Computed values

HSE06 run on aluminium nitride, point defect As_Al, charge +1, spin 1/2, about Cs symmetry, nucleus: Al with 4 N at 1.87 to 1.89 Å, 1.88 Å from the atom with the most spin, mean of 2 alike (remark: this charge is never the stable one; the isotropic part lacks core polarization) finished: isotropic ²⁷Al hyperfine coupling a = -6.26 MHz, axial ²⁷Al hyperfine coupling b (A∥ = a + 2b) = 0.84 MHz
DD-PBE0 on HSE06 geometries run on alpha-Al2O3 (R-3c), P on Al's site, charge +1, spin 1/2, about C3 symmetry, nucleus: Al with 6 O at 1.82 to 2.11 Å, 3.42 Å from the atom with the most spin, mean of 3 alike (remark: this charge is never the stable one; the isotropic part lacks core polarization) finished: isotropic ²⁷Al hyperfine coupling a = 4.86 MHz, axial ²⁷Al hyperfine coupling b (A∥ = a + 2b) = 0.76 MHz